PW91 run on tetragonal TiO₂ (titanium dioxide) in P4₂/mnm, No. 136, lattice parameters set to SnO₂ values finished: calculated band gap = 1.5 eV; vs lab value: unstrained TiO2 (rutile, P42/mnm): band gap 3.05 eV (298 K)
HSE06@PBE run on tetragonal CaRb₂H₄ in I4/mmm, No. 139, under biaxial strain of -1% in the (110) plane finished: calculated band gap = 4.5 eV
HSE06@PBE run on orthorhombic Bi₂TeO₆ in Cmce, No. 64 finished: calculated band gap = 2.5 eV
r²SCAN run on KCdSb in P4/nmm, -3% biaxial strain in the (001) plane finished: calculated band gap = 0.3 eV